Computed values

- Si(111) with each topmost Si atom capped by a single H, band of the bend of SiH bonded to three Si (8 modes per cell) at the reacting site after the step Si-H* + Hf(NEtMe)4 → Si-Hf(NEtMe)3* + HNEtMe, lateral cell size 1.2 nm²: r2SCAN+rVV10 (remark: not checked against measurements; this method's intensities are noisy on Si and Ge, and weak ones by twofold or more; the product may have lower forms) integrated IR absorption intensity per cell, polarised along the surface normal 0.2 km/mol
- Q³ α-cristobalite SiO2(101) surface (4.9 SiOH nm⁻²), band of the rock of CH3 bonded to C (mixed with the wag of CH2 bonded to C and Si; C-C stretch of CH2 bonded to C and Si; the higher in wavenumber of 2 such; one mode per cell) at the reacting site after the step O-H* + Si(nPr)Cl3 → O-Si(nPr)Cl2* + HCl, lateral cell size 1.6 nm²: DFT-PBEsol (remark: not checked against measurements; the product may have lower forms) integrated IR absorption intensity per cell, polarised along the surface normal 0.0 km/mol